Simulation summary

1. Ag3Ba2MgZn4 (C222, no. 21), Al incorporated on the Zn sublattice (Al_Zn) (site 1 of 3), 1 in 12: PET-OMAD-S (machine-learned potential) substitution energy -0.13 eV
2. AsCa2Rh2 (P-1, no. 2), Bi incorporated on the As sublattice (Bi_As), 1 in 6: DFT-PBEsol substitution energy 1.10 eV
3. Mn2FeAl3 (P4/mmm), Ga substituting for Al (13-fold site), 1 in 12: DFT-PBEsol substitution energy 0.33 eV
4. S4SnTi (I-4, no. 82), Al incorporated on the Ti sublattice (Al_Ti), 1 in 5: MACE-MPA-0 (machine-learned potential) substitution energy 1.07 eV
5. Bi2Hf3VZr3 (P31m, no. 157), Ti incorporated on the Zr sublattice (Ti_Zr), 1 in 9: PET-MAD-S 1.6 (machine-learned potential) substitution energy 0.65 eV
6. MgW2O6 (Pmn21), Li substituting for Mg, 1 in 4: WC (remark: doubtful: it includes the strain energy of another functional's geometry) substitution energy -0.23 eV
7. ilmenite-type ZnSiO3 (R-3), B substituting for Zn, 1 in 8: PET-MAD-S 1.6 (machine-learned potential) substitution energy -0.04 eV
8. Ga4NPAs2 (Pmm2), Sb substituting for P, 1 in 4: OFR2 (remark: doubtful: it includes the strain energy of another functional's geometry) substitution energy 0.81 eV
9. Pd9PtSn2 (P4/mmm, no. 123), In incorporated on the Sn sublattice (In_Sn), 1 in 4: r2SCAN+SOC (remark: doubtful: it includes the strain energy of another functional's geometry) substitution energy -0.08 eV
10. AlSiCN (P3m1), Sn substituting for Si, 1 in 18: DFT-PBEsol substitution energy 3.15 eV
11. AsCu3S4 (P-43m, no. 215), Si incorporated on the Cu sublattice (Si_Cu), 1 in 12: DFT-HSE06 (remark: doubtful: it includes the strain energy of another functional's geometry) substitution energy -0.06 eV
12. Nb2RuTa2 (I4/mmm, no. 139), Ti incorporated on the Ta sublattice (Ti_Ta), 1 in 10: DFT-r2SCAN substitution energy -0.26 eV
13. Ca2Zn3Ga4Si (C222), Cd substituting for Ga (site 3 of 3), 1 in 12: DFT-r2SCAN substitution energy 0.55 eV
14. rock-salt cadmium(II) sulfide (Fm-3m, no. 225), Pd incorporated on the Cd sublattice (Pd_Cd), 1 in 27: r2SCAN+D3(BJ) substitution energy 1.41 eV
15. BaAuSn3 (I4mm), Cd substituting for Au, 1 in 5: DFT-PBEsol (remark: doubtful) substitution energy 0.88 eV
16. baddeleyite-type NOTa, Zn incorporated on the Ta sublattice (Zn_Ta), 1 in 8: DFT-PBEsol substitution energy 7.87 eV
17. cadmium orthostannate (Cd2SnO4) (Pbam, no. 55), C incorporated on the O sublattice (C_O) (5-fold site), 1 in 16: MACE-MPA-0 (machine-learned potential) substitution energy 7.21 eV
18. MgCd2Se3 (Cm), S substituting for Se (site 2 of 6), 1 in 12: DFT-HSE06 (remark: doubtful: it includes the strain energy of another functional's geometry) substitution energy -0.07 eV
19. Te4Ti5 (I4/m, no. 87), Ce incorporated on the Ti sublattice (Ce_Ti) (12-fold site), 1 in 15: DFT-PBEsol substitution energy 0.78 eV
20. O6V2W (P42/mnm, no. 136), Cu incorporated on the W sublattice (Cu_W), 1 in 4: DFT-r2SCAN substitution energy 3.40 eV
21. ordered Ga0.8Al0.2As0.8Sb0.2 (R3m, no. 160), Sn incorporated on the Al sublattice (Sn_Al), 1 in 4: PET-MAD-S 1.6 (machine-learned potential) substitution energy 1.26 eV
22. lanthanum monosilicate (La2SiO5) (P21/c, no. 14), Ca incorporated on the La sublattice (Ca_La) (8-fold site), 1 in 8: DFT-PBEsol substitution energy 3.88 eV
23. Zr3TiN (R-3m), Fe substituting for Ti, 1 in 7: DFT-PBEsol substitution energy 0.56 eV
24. CoEuGe3 (I4mm, no. 107), Sb incorporated on the Ge sublattice (Sb_Ge) (6-fold site), 1 in 15: DFT-HSE06 (remark: doubtful: it includes the strain energy of another functional's geometry) substitution energy -0.02 eV